Calculated properties

With r²SCAN, we obtain for Sc₂Pd₂Pb (space group P4/mbm, #127) (+3% biaxial strain in the (110) plane, other dimensions held) a density of states within about 0.2 eV of the Fermi level of 0.527 states/eV per atom, an energy relative to the unstrained cell of 22.80 meV/atom and a mean in-plane stress, positive in tension of 5.748 GPa.
With OFR2, we obtain for In4SeS (space group R-3m) a density of states within about 0.4 eV of the Fermi level of 0.332 states/eV per atom.
Calculations on beta-O (-2% biaxial strain in the (0001) plane) with TM (remark: doubtful) yield a hole mass (harmonic mean over directions) of 4.355 m_e.
Calculations on PtV₂Se₆ (space group C2/m, #12) (spins ferromagnetic) with r²SCAN+D3(BJ) yield a net moment of 0.3 μB per atom.
With HSE, we obtain for HAlSeO₅ (space group C2/c, #15) (on the lattice of HAlSO5) a computed band gap of 5.6 eV.
With r²SCAN-L, we obtain for cubic Mn3Ga (space group Fm-3m) (+3% biaxial strain in the (111) plane, other dimensions held) a net moment of 0.0 μB per atom. When Mn3Ga (cubic D0_3, Fm-3m) is measured, the saturation moment per atom is 0.133 μB (film, 300 K, on V-buffered MgO, possible atomic disorder).
With r²SCAN, we obtain for Cs2NaTiCl6 (space group Fm-3m) (at 6 GPa) a net moment of 0.1 μB per atom.
With r²SCAN+rVV10, we obtain for C₄H₈N₁₀O₈ (space group P-1, #2) (at 3 GPa) a hole mass (harmonic mean over directions) of 3.667 m_e.